O vacancy in the near-interface region of SiO2 on polar-face GaN, 3.0 Å into the amorphous SiO2 from interface 1, the Ga face, (0001), of GaN against SiO2, total charge 0, reaction: among the atoms of Si-Si + a free H atom, a step that breaks Ga-O and forms Si-H by HSE (remark: one path at one site in one model; a more direct path may be much lower; a doubtful saddle; no saddle lies above both ends; not checked against measurements) => ETS vs. neutral site + free H atom -0.98 eV